First-principles data

K2HfReO6 (space group P-6m2) was studied in r2SCAN+rVV10, where its atomic volume equals 14.0 Å³/atom. Tl2CdTaS2 (space group No. 160) was studied in r2SCAN+rVV10, where its atomic volume equals 23.1 Å³/atom. Within r2SCAN meta-GGA, SrAuAl4 (space group No. 63) is found to have an atomic volume of 20.3 Å³/atom. Within r2SCAN+rVV10, LaSbTe (space group P4/nmm) is found to have an atomic volume of 31.1 Å³/atom. Within DFT (PBEsol), TaBi7H2 (space group No. 12) is found to have an atomic volume of 27.5 Å³/atom. Within DFT (PBEsol), Li3Co4Si8 (space group Pm-3m) is found to have an atomic volume of 11.1 Å³/atom. In3Ga4AlSe12S8 (space group P1) was studied in r2SCAN+rVV10, where its atomic volume equals 24.9 Å³/atom. IrPTe (space group No. 29) was studied in r2SCAN meta-GGA, where its atomic volume equals 18.7 Å³/atom. Within r2SCAN+rVV10, Sr5As4 (space group Cmce) is found to have an atomic volume of 29.6 Å³/atom. Within r2SCAN meta-GGA, Sn2GeRuS4 (space group No. 9) is found to have an atomic volume of 22.0 Å³/atom. K3Na3Ni4O8 (space group P1) was studied in r2SCAN+U, where its atomic volume equals 15.1 Å³/atom. Within r2SCAN+rVV10, K2MgSiO4 (space group No. 29) is found to have an atomic volume of 14.3 Å³/atom. Within r2SCAN meta-GGA, Ti2Nb4O (space group No. 12) is found to have an atomic volume of 15.6 Å³/atom. Within r2SCANh, SrBe(CN2)2 (space group I4/mcm) is found to have an atomic volume of 12.3 Å³/atom. Within r2SCAN meta-GGA, CsTi4Ge2Si2Te4 (space group No. 21) is found to have an atomic volume of 25.4 Å³/atom. Si2B3O6N (space group No. 155) was studied in r2SCAN meta-GGA, where its atomic volume equals 12.1 Å³/atom. Within r2SCAN+rVV10, PdSb4O6 (space group No. 227) is found to have an atomic volume of 15.6 Å³/atom. KBaBiTeO6 (space group No. 146) was studied in r2SCAN meta-GGA, where its atomic volume equals 15.2 Å³/atom. CoAsTe (space group No. 61) was studied in r2SCAN+rVV10, where its atomic volume equals 18.0 Å³/atom. Li2Ni3SiO6 (space group No. 12) was studied in r2SCAN meta-GGA, where its atomic volume equals 8.4 Å³/atom. Within r2SCAN+rVV10, BaPdC2 (space group P41) is found to have an atomic volume of 17.4 Å³/atom. Within r2SCAN meta-GGA, V3MoN4 (space group No. 187) is found to have an atomic volume of 8.9 Å³/atom. MgZn2P2 (space group No. 164) was studied in r2SCAN+rVV10, where its atomic volume equals 17.1 Å³/atom. CaCo4 (space group No. 139) was studied in r2SCAN meta-GGA, where its atomic volume equals 14.9 Å³/atom. Hf3TeSe5 (space group P31m) was studied in r2SCAN+rVV10, where its atomic volume equals 26.4 Å³/atom. Li3UO3N (space group No. 44) was studied in r2SCAN meta-GGA, where its atomic volume equals 10.4 Å³/atom. Within r2SCAN meta-GGA, ordered CdSe0.75S0.25 (space group No. 121) is found to have an atomic volume of 27.9 Å³/atom. Ba3BiC3H3TeIF6 (space group No. 143) was studied in rev-vdW-DF2, where its atomic volume equals 18.9 Å³/atom. Within r2SCAN meta-GGA, CdAlGe3Si3AsS (space group No. 160) is found to have an atomic volume of 22.3 Å³/atom. Within r2SCAN meta-GGA, LiNb2O4 (space group No. 164) is found to have an atomic volume of 10.9 Å³/atom. RaTe (space group Fm-3m) was studied in r2SCAN meta-GGA, where its atomic volume equals 47.9 Å³/atom. MgBe25Te26 (space group No. 143) was studied in r2SCAN meta-GGA, where its atomic volume equals 23.0 Å³/atom.